First-principles data

surface reaction SiBrN(CH3)2* → N(CH3)2* + SiBr* on the Si termination of TiSi(210) indexed with b < c < a by rev-vdW-DF2 => r(N···Si) of the scissile bond in the transition structure 3.11 Å, magnitude of the imaginary vibrational wavenumber at the saddle point, slab kept rigid 71 cm^-1, transition-state net Bader charge of the adsorbate -0.78 e, E_ZPE(TS) − E_ZPE(IS) -0.07 eV
surface reaction SiCl2N(CH3)2(ad) → N(CH3)2(ad) + SiCl2(ad) on Si-terminated TiSi2(021) (C49 phase, axis order a < c < b) by rev-vdW-DF2 (remark: the barrier may be too low, as DFT didn't follow the whole path) => r(N···Si) of the scissile bond in the transition structure 2.85 Å, magnitude of the imaginary vibrational wavenumber at the saddle point, slab kept rigid 74 cm^-1, transition-state net Bader charge of the adsorbate -0.89 e, E_ZPE(TS) − E_ZPE(IS) -0.05 eV
the reaction Si(CH3)(N(C(CH3)(NCH3))(CH3))* → Me-amd* + SiCH3* on Cu(111), Me-amd: N,N'-dimethylacetamidinate by rev-vdW-DF2 => r(N···Si) of the scissile bond in the transition structure 2.78 Å, magnitude of the imaginary vibrational wavenumber at the saddle point, slab kept rigid 84 cm^-1, transition-state net Bader charge of the adsorbate -0.08 e, E_ZPE(TS) − E_ZPE(IS) -0.02 eV
SiH3N(C(CH3)(NCH3))(CH3)* → Me-amd* + SiH3* on the Ni/Si-terminated NiSi(111) surface, Me-amd: N,N'-dimethylacetamidinate by rev-vdW-DF2 (remark: it probably has a faster way to split) => r(N···Si) of the scissile bond in the transition structure 2.19 Å, magnitude of the imaginary vibrational wavenumber at the saddle point, slab kept rigid 233 cm^-1, transition-state net Bader charge of the adsorbate -1.60 e, E_ZPE(TS) − E_ZPE(IS) -0.05 eV
surface reaction SiN(CH3)2* + H* → HN(CH3)2* + Si* on the Si-terminated NiSi2(111) surface by rev-vdW-DF2 (remark: the saddle is only one stage's, and another may be higher; DFT didn't follow the whole path) => r(N···Si) of the scissile bond in the transition structure 1.84 Å, dTS(N-H), forming bond 1.44 Å, magnitude of the imaginary vibrational wavenumber at the saddle point, slab kept rigid 1009 cm^-1, transition-state net Bader charge of the adsorbate 0.01 e, E_ZPE(TS) − E_ZPE(IS) -0.06 eV
reaction cyclo[C(CH3)N(CH3)SiN(CH3)]* → SiN(C(CH3)(NCH3))(CH3)* on Ir(111) by rev-vdW-DF2 => r(N···Si) of the scissile bond in the transition structure 2.48 Å, magnitude of the imaginary vibrational wavenumber at the saddle point, slab kept rigid 191 cm^-1, transition-state net Bader charge of the adsorbate 0.39 e, E_ZPE(TS) − E_ZPE(IS) -0.04 eV
SiFN(CH3)2* fragmentation step giving N(CH3)2* + SiF* on a CoSi(100) slab with an Co/Si mixed termination by rev-vdW-DF2 => r(N···Si) of the scissile bond in the transition structure 3.15 Å, magnitude of the imaginary vibrational wavenumber at the saddle point, slab kept rigid 82 cm^-1, transition-state net Bader charge of the adsorbate -0.42 e, E_ZPE(TS) − E_ZPE(IS) -0.04 eV
reaction between surface-bound SiN(CH3)2 and H that leaves HN(CH3)2 and Si adsorbed on a δ-Ni2Si(100) surface terminated by nickel (Miller indices for b < a < c) by rev-vdW-DF2 => r(N···Si) of the scissile bond in the transition structure 2.00 Å, dTS(N-H), forming bond 1.39 Å, magnitude of the imaginary vibrational wavenumber at the saddle point, slab kept rigid 1066 cm^-1, transition-state net Bader charge of the adsorbate 0.28 e, E_ZPE(TS) − E_ZPE(IS) -0.02 eV